Computed values

## six-coordinate site of α-AlF3(01-12), reaction Al* + 3 F* + 3 Ga(NMe2)3(g) → Al vacancy + Al(NMe2)3(g) + 3 GaF(NMe2)2(g) at a top Al atom (originally bonded to 6 F), A = 1.92 nm² per surface cell
rev-vdW-DF2//r2SCAN+rVV10 results
remark: r2SCAN+rVV10 missed its lab check on which materials etch
overall reaction energy per atom removed: 5.76 eV